Crystal & Symmetry & Case & Method & CQ(⁶⁹Ga) [MHz] & Voronoi spin population of the atom [electrons] \\
\hline
wurtzite GaN & P6_3mc, hexagonal & cadmium–boron complex (Cd_Ga–B_Ga), charge 0, spin 1/2, about C1 symmetry, nucleus: Ga with 4 N at 1.93 to 2.03 Å, 2.03 Å from the atom with the most spin & r2SCAN on HSE06 geometries & 19.5 & -0.006 \\